## BeSi2C3 [#194]
DFT (r2SCAN) results
enthalpy of formation: 0.07 eV/atom

## Nd3Si6N11 [#100]
DFT (r2SCAN) results
enthalpy of formation: -1.51 eV/atom

## Co10GeB3 [#225]
DFT (r2SCAN) results
enthalpy of formation: -0.08 eV/atom

## Ba16AuZr3O24 [#2]
r²SCAN0 results
enthalpy of formation: -2.87 eV/atom